Calculated properties

Q: What does PBEsol give for Fe5O8 in C2/m?
A: The lowest optical phonon at the zone centre (negative if imaginary) is 168.1 cm⁻¹.

Task: estimate the r2SCAN+rVV10 result for a neutral S vacancy in AlSnS2 in R-3m (28-atom cell).
Answer: density of states within about 0.4 eV of the Fermi level 0.122 states/eV per atom

Q: What does rev-vdW-DF2 give for Sn2SrZn2 (100) in P2_1/m (4.7-Å-thick slab)?
A: The work function is 3.93 eV.

Q: What does PBEsol give for O substituting for N (site 2 of 4) in SnSi2N4 in Cc (1 in 16)?
A: The net spin moment of the cell is 0.943 μB and the largest spin moment on one atom is 0.258 μB.

Task: estimate the PBEsol result for CHf4NZr4 in C2/m.
Answer: density 10.04 g/cm³, mean distance to the nearest neighbour 2.604 Å, lattice constant a 21.44 Å, lattice constant b 3.194 Å, lattice constant c 5.522 Å and β of the conventional cell 104.9 °

Q: What does HSEsol give for a neutral N interstitial in SrPdRhGe2 in P4/nmm (30-atom cell)?
A: The density of states within about 0.4 eV of the Fermi level is 0.294 states/eV per atom.

Task: estimate the HSE06 result for a (101)-oriented film of GaRuSr (~8 Å thick, indexed on the ordered crystal's axes, outermost Ga replaced by Ge) (remark: doubtful: this k-mesh is coarse for a metal).
Answer: work function 3.52 eV

Task: estimate the r2SCAN result for the (110) surface of YZr4Ru5 in P4/mmm (9.2 Å film).
Answer: density of states within about 0.2 eV of the Fermi level 0.856 states/eV per atom

Q: What does PET-MAD-S 1.6 (machine-learned potential) give for Ga2Y3Zn in P-3m1?
A: The elastic constant C44 is 25.27 GPa, the Poisson's ratio (Hill average) is 0.291, the longitudinal speed of sound in a polycrystal is 4.203 km/s, the transverse speed of sound in a polycrystal is 2.282 km/s and the elastic Debye temperature is 267.8 K.

Q: What does PBEsol give for Mg4Zn3 (10-11) in P6_3/m (7.7-Å-thick slab)?
A: The surface energy is 0.85 J/m2.

Q: What does LDA give for Ba3O in Cmme?
A: The density of states within about 0.2 eV of the Fermi level is 1.184 states/eV per atom.

Task: estimate the r2SCAN result for Li substituting for Si (site 1 of 2) in coesite (SiO2) in C2/c (1 in 8).
Answer: substitution energy 10.26 eV

Task: estimate the HSEsol result for substitutional bismuth on the tin site in HfRh6Sn in P4/mmm (1 out of 4).
Answer: density of states within about 0.4 eV of the Fermi level 0.446 states/eV per atom

Task: estimate the LDA result for BaHfO6SrZr in F-43m.
Answer: volume 13.9 Å³/atom

Task: estimate the PBEsol result for Al4AsP2Sb in P3m1.
Answer: bulk modulus 72 GPa

Task: estimate the r2SCAN+D3(BJ) result for a free-standing 2D crystal of BaF12Rh2 in P-1 (thickness of 2 layers).
Answer: ionization potential 8.87 eV